W(100) (A2, bcc) with a thin melt-quenched TaN cap (layer areal density 44 atoms/nm², average of 2 samples, 161 Å² in-plane cell) was studied in DFT-r2SCAN (remark: a learned potential made the layer; the bare face reconstructs in this cell), where its mean W-N bond length between added atoms and substrate equals 2.21 Å and its mean W-Ta bond length between added atoms and substrate equals 3.06 Å.